Co2P on 4H-SiC(0001) / r2SCAN with HSE06 band edges (remark: this method failed its lab check) / n-type SBH 1.29 eV / p-type SBH 1.85 eV
strontium monosilicide/SiGe(100) Schottky junction / r2SCAN with HSE06 band edges / n-type SBH 0.68 eV / p-type SBH 0.35 eV
P63/mmc PdTe(10-11) on Pnnm In4Te3(100) / r2SCAN+rVV10 with HSE06 band edges (remark: this method failed a lab check: a barrier's change between two metals on one substrate) / n-type SBH 0.33 eV / p-type SBH 0.14 eV
I4/mmm titanium trialuminide (001)/C2/m gallium oxide (100) contact / r2SCAN+rVV10 with HSE06 band edges (remark: this method failed a lab check: a barrier's change between two metals on one substrate) / n-type SBH 0.09 eV / p-type SBH 4.07 eV
Ti2CCl2/monolayer α-In2Se3 (tetrahedral indium down) contact / r2SCAN+rVV10 with HSE06 band edges (remark: this method failed a lab check: a barrier's change between two contacts, against spectra) / n-type SBH 0.73 eV / p-type SBH 0.808 eV
Hf5Si3/silicon(110) Schottky junction, with segregated P / r2SCAN with HSE06 band edges (remark: this method failed its lab check) / n-type SBH 0.16 eV / p-type SBH 0.96 eV
Zr3In on ZnO(0001) / r2SCAN with HSE06 band edges (remark: this method failed its lab check) / n-type SBH -0.43 eV / p-type SBH 2.92 eV
ruthenium(10-10)/monolayer tin monoxide contact / r2SCAN+rVV10 with HSE06 band edges (remark: the sheet didn't stay whole; this method failed a lab check: a barrier's change between two contacts, against spectra) / n-type SBH 2.243 eV / p-type SBH 1.746 eV
Pm-3m TmTl(110) on F-43m CdS(110) / r2SCAN+rVV10 with HSE06 band edges (remark: this method failed a lab check: a barrier's change between two metals on one substrate; 4f levels left out) / n-type SBH -0.19 eV / p-type SBH 2.30 eV
tantalum nitride (100)/monolayer h-BN contact / r2SCAN+rVV10 with HSE06 band edges / n-type SBH 1.337 eV / p-type SBH 4.284 eV
Fm-3m palladium(100)/P63/m silicon nitride (10-10) contact / r2SCAN+rVV10 with HSE06 band edges (remark: this method failed a lab check: a barrier's change between two metals on one substrate) / n-type SBH 4.17 eV / p-type SBH 1.62 eV
Fm-3m silver(111)/I-42d copper aluminum disulfide (110) contact / r2SCAN+rVV10 with HSE06 band edges (remark: this method failed a lab check: a barrier's change between two metals on one substrate) / n-type SBH 1.74 eV / p-type SBH 1.40 eV
amorphous Zr0.7P0.3O1.84N0.2 on a 4H-SiC substrate / r2SCAN with hybrid band edges (remark: a learned potential made the glass; this method failed a lab check: barrier for electrons) / ΔEc (barrier for electrons) 1.14 eV
P63/mmc zirconium(10-10)/P63mc gallium nitride (10-10) contact / r2SCAN+rVV10 with HSE06 band edges (remark: this method failed a lab check: a barrier's change between two metals on one substrate) / n-type SBH 1.16 eV / p-type SBH 2.04 eV
Te_Si at the NiSi(010)/Si(001) interface, 1.69×10¹⁴ per cm² / r2SCAN (remark: a nearly equal site gives another shift; a lone dopant may differ; an idealized interface; this method failed its lab check) / ΦBn 0.24 eV / hole barrier height 0.54 eV
I41/amd tungsten monoboride (001)/Pmn21 Cu3AsS4(110) contact / r2SCAN+rVV10 with HSE06 band edges (remark: this method failed a lab check: a barrier's change between two metals on one substrate) / n-type SBH 0.45 eV / p-type SBH 0.52 eV
Fd-3m LiGa(100)/P212121 rubidium pentasulfide (001) contact / r2SCAN+rVV10 with HSE06 band edges (remark: this method failed a lab check: a barrier's change between two metals on one substrate) / n-type SBH 0.48 eV / p-type SBH 2.28 eV
substitutional Zr on the Ni site at the NiSi0.5Ge0.5(010)/Si0.5Ge0.5(001) interface, 1.62×10¹⁴ per cm² / r2SCAN (remark: another sort of site lies lower; a lone dopant may differ; an idealized interface; this method failed its lab check) / ΦBn 0.39 eV / hole barrier height 0.21 eV
ZrOs/zinc oxide (10-10) Schottky junction / r2SCAN with HSE06 band edges (remark: this method failed its lab check) / n-type SBH -0.44 eV / p-type SBH 2.94 eV
Cmcm Pd3S(110) on Pnma PrScO3(100) / r2SCAN+rVV10 with HSE06 band edges (remark: this method failed a lab check: a barrier's change between two metals on one substrate; 4f levels left out) / n-type SBH 3.33 eV / p-type SBH 2.73 eV
Fm-3m zirconium nitride (100)/F-43m zinc sulfide (110) contact / r2SCAN+rVV10 with HSE06 band edges (remark: this method failed a lab check: a barrier's change between two metals on one substrate) / n-type SBH 0.64 eV / p-type SBH 2.76 eV
IrGa/diamond(100) Schottky junction / r2SCAN with HSE06 band edges (remark: this method failed its lab check) / n-type SBH 4.67 eV / p-type SBH 0.63 eV
PdCu/aluminum arsenide (001) Schottky junction / r2SCAN with HSE06 band edges (remark: this method failed its lab check) / n-type SBH 0.92 eV / p-type SBH 1.08 eV
titanium monoselenide/SiGe(100) Schottky junction / r2SCAN with HSE06 band edges (remark: this method failed its lab check) / n-type SBH 0.88 eV / p-type SBH 0.16 eV
hafnium diboride/SiGe(100) Schottky junction / r2SCAN with HSE06 band edges (remark: this method failed its lab check) / n-type SBH 0.66 eV / p-type SBH 0.37 eV
Sb in place of As at the interface of Pt(001) on GaAs(001), 1.56×10¹⁴ per cm² / r2SCAN (remark: an idealized interface; this method failed its lab check on Si and Ge) / ΦBn 0.64 eV / hole barrier height 0.32 eV
Im-3m molybdenum(110)/P4/nmm lanthanum copper oxysulfide (001) contact / r2SCAN+rVV10 with HSE06 band edges (remark: this method failed a lab check: a barrier's change between two metals on one substrate) / n-type SBH 1.07 eV / p-type SBH 1.78 eV
magnesium silicon nitride (100) (β-NaFeO2 structure)–cobalt aluminide (110) interface / r2SCAN+rVV10 with HSE06 band edges / n-type SBH 3.01 eV
Ta5As4/silicon(110) Schottky junction / r2SCAN with HSE06 band edges (remark: this method failed its lab check) / n-type SBH 0.83 eV / p-type SBH 0.28 eV
Cmcm ScGe(111) on P63mc CdS(10-10) / r2SCAN+rVV10 with HSE06 band edges (remark: this method failed a lab check: a barrier's change between two metals on one substrate) / n-type SBH 0.30 eV / p-type SBH 1.89 eV
VPd3/3C-SiC(100) Schottky junction / r2SCAN with HSE06 band edges (remark: this method failed its lab check) / n-type SBH 0.74 eV / p-type SBH 1.48 eV
NbRh/AlGaN2(000-1) Schottky junction / r2SCAN with HSE06 band edges (remark: this method failed its lab check) / n-type SBH 1.49 eV / p-type SBH 2.70 eV